Calculated properties

Y4Si2O7S3 (I41/amd), F on S's site, site 4a at 0 0.75 0.12, in the growth that favours it most by r²SCAN with HSE06 band edges => energy of defect formation with the Fermi level at the gap centre -0.09 eV